When a substitutional Ge impurity at the Hf site (Ge_{Hf}) in ordered Hf0.5Zr0.5O2 (Pc, #7) (polar orthorhombic phase, Hf and Zr in alternate (001) planes, charge +1, spin 1/2, about C1 symmetry, nucleus: Hf with 7 O at 2.09 to 2.25 Å, 3.7 Å from the atom with the most spin) is calculated with HSE06 hybrid DFT (remark: the isotropic part lacks core polarization), the ¹⁷⁷Hf isotropic hyperfine parameter a_iso is -7.84 MHz and the ¹⁷⁷Hf anisotropic hyperfine parameter b (A∥ = a + 2b) is 0.21 MHz.
When the removal of one surface atom as NH3(g) on initially clean GaN(10-10) with 9.1 adsorbed HCl molecules per nm² (0.99 nm² cell) is calculated with HSE06//r²SCAN+rVV10 (remark: not checked against measurements; a rebuilt layer, which a real surface needn't reach; an upper bound), the energy cost of removal at the easiest site found, with any ligands abstracted from the surface is 0.57 eV.
We ran HSE06-D3(BJ)//r²SCAN+rVV10 on the reaction Al* + 3 F* + 3 Hacac(g) → Al(acac)3(g) + 3 HF(g) at the added Al atom (originally bonded to 5 F) on α-AlF3(01-12) carrying one AlF3 adspecies (1.92 nm² cell) (remark: r2SCAN+rVV10 missed its lab check on which materials etch) and found that its net reaction energy per atom removed is 2.02 eV.
We ran transition-state theory on ωB97M-V//r²SCAN+rVV10 on the reaction Hf(NMe2)4 → HfC8H24N4(H)* (in which the surface's O-H bond parts, with what it took from the surface in brackets; Hf(NMe2)4 = tetrakis(dimethylamido)hafnium) at a full inhibitor layer of aniline (bound by aniline + OH* → C6H6N* + H2O; 4.2 per nm²), less one molecule per cell, on amorphous HfO2 with 6.7 OH/nm² (1.19 nm² cell, gas at 10 Pa) (remark: not checked against measurements; from a constrained structure, not a true saddle; one patch of a glass that a learned potential made; with estimated vibrations) and found that its kB T² d ln k/dT for the reaction from the adsorbed state at 250 °C is 0.14 eV, its common logarithm of the forward reaction rate coefficient (per second, from the adsorbed state) at 250 °C is 8.6, its log kb (base 10, backward reaction, s⁻¹) at 250 °C is 11.7 and its log10(forward TOF / s⁻¹) at 250 °C, without the back reaction is 3.1.
When interstitial H at the metastable form of the coincidence interface of C54 TiSi2(001) with N-terminated wurtzite AlN(000-1) (one solute atom per 0.79 nm², matched at 4:9 surface cells, rotated by 0.1°, AlN strained by 2.5% and 1.9%, with a the shortest axis and c the longest) is calculated with r2SCAN meta-GGA (remark: this method missed its lab check; an idealized interface, with no sites tried inside the AlN; the clean interface may be only metastable; the conductor would break within itself first), the ΔW_sep per solute atom (Rice-Wang), solute on the TiSi2 fracture surface, negative for embrittlement is -0.04 eV and the ΔW_sep (solute on the TiSi2 fracture surface) is -0.01 J m-2.
We ran HSE06 hybrid DFT on missing N atom near the interface of a SiO2 film on GaN(1-100) (1.8 Å into the GaN from interface 2, at a site bonded to 4 Ga) (remark: one site in one model; the defect moves or rebonds away from this site; this method missed its lab check) and found that its effective correlation energy U_eff at charge state 0 is -1.02 eV.
We ran PBEsol (partly with r²SCAN force constants) + T-matrix and Boltzmann transport on interstitial H in zinc-blende GaAs (F-43m) (charge -1, no free-carrier scattering, 1e20 defects/cm³) (remark: the same calculation in r2SCAN missed its lab check on dopants that give free carriers; the defect's scattering is probably a little low; from a small supercell, whose images affect the defect strongly) and found that its average phonon-defect scattering rate at 0.5 THz due to force-constant changes only is 0.056 ns⁻¹, its average phonon-defect scattering rate at 1 THz due to force-constant changes only is 2.1 ns⁻¹, its average phonon-defect scattering rate at 1.5 THz due to force-constant changes only is 91 ns⁻¹, its average phonon-defect scattering rate at 2 THz due to force-constant changes only is 54 ns⁻¹, its average phonon-defect scattering rate at 3 THz due to force-constant changes only is 36 ns⁻¹ and its average phonon-defect scattering rate at 4 THz due to force-constant changes only is 81 ns⁻¹.
We ran r²SCAN on HSE06 geometries on the Ge–Co complex (Ge_{Si}–Co_{i}) in c-elemental silicon (charge +1, spin 1, about C2v symmetry, nucleus: Si with 4 Si at 2.35 to 2.36 Å, 4.52 Å from the atom with the most spin, mean of 4 alike) (remark: the isotropic part lacks core polarization) and found that its ²⁹Si isotropic hyperfine coupling constant is -4.29 MHz and its anisotropic part b of the silicon-29 hyperfine interaction (where A∥ = a + 2b) is -0.72 MHz.
When P21/c ZrO2 with 6.25% of the cations replaced by Zn, charge-balanced by O vacancies at 3.12% site concentration (stress-free, one quasi-random Zr30Zn2O62 cell) is calculated with DFT-LDA (remark: not checked against measurements), the pseudocubic lattice parameter, shortest axis is 5.095 angstrom, the intermediate pseudocubic lattice constant is 5.157 angstrom and the longest pseudocubic lattice parameter is 5.245 angstrom.
We ran LAK ΔSCF on r²SCAN geometries on a Zn atom (with a share of the trapped electrons; neighbours O at 1.94, 2.06 and 2.15 Å; nearest metal Ga at 2.44 Å; 1.74 Å from the defect) at an O vacancy (charge 0; the missing O was bonded to 1 In, 1 Ga and 2 Zn; nearest metals Zn at 1.7 Å, Ga at 1.8 Å, Zn at 2.3 Å, In at 2.4 Å and Zn at 2.9 Å) in amorphous InGaZnO4 quenched at 3 K/ps (remark: not checked against measurements; a learned potential made the glass) and found that its ΔBE(Zn 2p) relative to the Zn mean in the defect-free film is 0.17 eV.
When the ligand-exchange equilibrium [In(H2O)6]³⁺ + H2P2O7²⁻ ⇄ [In(H2P2O7)(H2O)5]⁺ + H2O in aqueous medium (ligand, in any protonation state: pyrophosphate) is calculated with ωB97M-V/SMD//B3LYP-D4 with 12 explicit outer waters (remark: this method missed its lab check; the method's mean absolute error on like measurements is 1.8 log units), the log10 of the association constant at 25 °C is 5.3 and the ΔrG° at 25 °C is -30.2 kJ/mol.
When the gas-phase dissociative ionization e⁻ + GeCl(OEt) → GeCl⁺ + OEt + 2 e⁻ is calculated with PBE0-D3(BJ)//ωB97X-D3(BJ) (remark: not checked against measurements; a structure keeps a stray imaginary mode), the thermochemical threshold Eth(0 K) is 11.15 eV.
We ran HSE06 hybrid DFT on C_O + F near the interface of amorphous Al2O3 on amorphous InGaZnO4 (1.2 Å into the amorphous InGaZnO4 from interface 1) (remark: one site in one model; includes a wider rearrangement of the stack; a nearby site is lower; a lower state of another sort isn't counted; not checked against measurements) and found that its energy released on binding a free F atom, with the defect in charge state +3 both before and after is 5.27 eV, its binding energy of F relative to a free F atom (positive if bound), Fermi level at the VBM of amorphous InGaZnO4 is 1.11 eV, its detachment energy of fluorine as a free atom when the Fermi level lies at midgap of amorphous InGaZnO4 is 2.42 eV and its energy required to remove the F atom to a free atom, with the Fermi level at the CBM of amorphous InGaZnO4 is 3.73 eV.
When a substitutional Fe impurity at the Ga site (Fe_{Ga}) in monoclinic gallium sesquioxide (on the Ga site with 6 O neighbours at a mean 2.00 Å, net spin 4 μB at charge +1 and 5 μB at charge 0) is calculated with r2SCAN meta-GGA (remark: the spin is unsure; this method missed its lab check), the (+/0) defect level above the top of the valence band is 0.49 eV and the (+/0) defect level below the bottom of the conduction band is 2.53 eV.
We ran r²SCAN+rVV10 on a β-phase Si3N4(0001) surface carrying 6.0 fluorine atoms and 6.0 NH groups per nm² on which 0.7 nitrogen atoms per nm² have then been exchanged for 3 F apiece (1.50 nm² cell) (remark: a rebuilt layer, which a real surface needn't reach) and found that its average Bader atomic charge before the modification, for lifted surface Si bonded to 2 of the added F is 3.27 e, its mean q_Bader(Si) after modification, lifted surface Si bonded to 2 added F atoms is 3.34 e, its mean intact Si–N back-bond length prior to modification for a raised surface Si atom that binds 2 added F is 1.715 angstrom and its mean intact Si–N back-bond length after modification for a raised surface Si atom bound to 2 added F is 1.703 angstrom.
We ran optB88-vdW//rev-vdW-DF2 on SiCl2CH2CHCH2/NiSi(010) (Ni/Si-terminated, axis convention b < a < c) (remark: the same calculation in rev-vdW-DF2 missed its lab check) and found that its formation energy referenced to gas-phase CH4, SiH4, HCl and H2 is -1.44 eV.
We ran r²SCAN+rVV10 on tetragonal (P42/nmc) HfO2 co-doped with 6.25 at.% La and 6.25 at.% Ta (cation basis) (clamped to the polar phase's (001) plane at -2% biaxial strain, in its own lowest orientation, one quasi-random Hf28La2Ta2O64 cell) (remark: the tetragonal cell is distorted, and is tetragonal only on average) and found that its unit-cell volume per cation site is 33.74 Å³ and its mean in-plane stress (tensile positive) is -5.3 GPa.
When the Σ25 (430)[001] symmetric tilt grain boundary in CsCl-type RhAl is calculated with r2SCAN meta-GGA (remark: not checked against measurements), the grain boundary energy (γgb) is 1.488 J m-2 and the interface excess volume per area is 0.36 angstrom.
When an isolated system of one neutral bromine atom and one neutral lead atom (lowest electronic state found, relative to the separate atoms) is calculated with scalar-relativistic LDA (remark: not checked against measurements; lacks spin-orbit coupling, which matters here), the potential energy of interaction with the atoms 1.1 Å apart is 159.7 eV, the potential energy of interaction with the atoms 1.2 Å apart is 103.8 eV, the potential energy of interaction with the atoms 1.3 Å apart is 68.09 eV, the potential energy of interaction with the atoms 1.4 Å apart is 44.56 eV, the potential energy of interaction with the atoms 1.5 Å apart is 28.72 eV and the potential energy of interaction with the atoms 1.6 Å apart is 17.91 eV.
When gaseous GeOBr (name: bromooxogermanium) is calculated with r²SCAN-D4//ωB97X-D3(BJ) (remark: not checked against measurements), the vertical ionization potential is 10.18 eV, the adiabatic ionisation potential (AIP) for forming the rearranged cation is 9.17 eV, the VEA is 2.91 eV, the adiabatic electron affinity (AEA) is 3.36 eV and the anion vertical detachment energy is 3.64 eV.
When isolated Ni atom on suspended pristine graphene is calculated with rev-vdW-DF2 on r²SCAN+rVV10 geometries (remark: not checked against measurements), the through-sheet diffusion barrier from where the atom lands is 8.19 eV.
When the (11 -1 1) surface of Ir (Fm-3m) (unreconstructed, vicinal to (100)) is calculated with RPBE on rescaled PBEsol geometries (remark: not checked against measurements), the work function is 5.3 eV.
We ran HSE06 (partly with r²SCAN force constants) + T-matrix and Boltzmann transport on Ti on C's site in C (Fd-3m) (neutral, 1e20 defects/cm³) (remark: the same calculation in r2SCAN missed its lab check; from a small supercell, whose images affect the defect strongly) and found that its mean phonon-defect scattering rate τ⁻¹ at a frequency of 4 THz is 0.89 ns⁻¹, its mean phonon-defect scattering rate τ⁻¹ at a frequency of 6 THz is 11 ns⁻¹, its mean phonon-defect scattering rate τ⁻¹ at a frequency of 8 THz is 210 ns⁻¹, its mean phonon-defect scattering rate τ⁻¹ at a frequency of 12 THz is 170 ns⁻¹, its mean phonon-defect scattering rate τ⁻¹ at a frequency of 16 THz is 150 ns⁻¹ and its mean phonon-defect scattering rate τ⁻¹ at a frequency of 24 THz is 140 ns⁻¹.
When gaseous Se(OEt) (name: ethoxoselenium) is calculated with binary-encounter-Bethe (BEB) theory on Hartree-Fock orbitals with an ωB97M-V threshold (remark: not checked against measurements), the peak electron-impact TICS is 10.5 Å² and the position of the maximum in the electron ionisation cross-section is 74 eV.